crystal, space group, functional, result, observed
PbCaTi2O6, P4/mmm, GGA-PBEsol, crystal density 6.239 g/cc; average nearest-neighbor distance 2.087 Å; lattice parameter along the a axis 3.878 Å; lattice parameter c 7.768 Å; mean distance d_avg of the 12 nearest atoms from the Ca site 2.703 Å, -
L12 Pd3Sn, -, GGA-PBEsol, crystal density 11.59 g/cc; average nearest-neighbor distance 2.810 Å; lattice parameter along the a axis 3.974 Å; mean distance d_avg of the 12 nearest atoms from the Pd site 2.810 Å, a = 3.97 Å (cubic (fcc))
barium iodide, #164, PBE+D3(BJ), crystal density 4.318 g/cc; average nearest-neighbor distance 3.439 Å; lattice parameter along the a axis 5.102 Å; lattice parameter c 6.673 Å; min. NN distance for Ba 3.439 Å, BaI2 (Pnma): density 5.15 g/cm³ (printed as specific gravity)
HfGeN2, C2/m, r²SCAN, crystal density 8.700 g/cc; average nearest-neighbor distance 2.009 Å; lattice parameter along the a axis 10.86 Å; lattice parameter b 3.194 Å; lattice parameter c 6.714 Å; conventional unit cell angle β 113.7 deg, -